DFT results

| Formula | Symmetry | System | Functional | Remark | Result |
|---|---|---|---|---|---|
| TaCo4Cu | F-43m | +4.5% biaxial strain in the (001) plane | EAM (force field) | - | strain energy 27.16 meV/atom; mean biaxial stress (tension positive) 7.017 GPa |
| Pb3SnSeTe2S | Pmm2 | -1.6% biaxial strain in the (001) plane | r2SCAN | doubtful: the cell may not be fully relaxed | strain energy 5.132 meV/atom |